According to HSE06, Si dangling-bond defect of the Si_2O≡Si type near the interface of SiO<sub>2</sub> on Si(001) (1.2 Å into the Si from interface 1, total charge 0, reaction: Si-H → H in one of that atom's back bonds) (remark: one path at one site in one model; this method missed its lab check) has a forward energy barrier of 2.09 eV, a reverse activation energy of 0.12 eV and a reaction energy of 1.97 eV.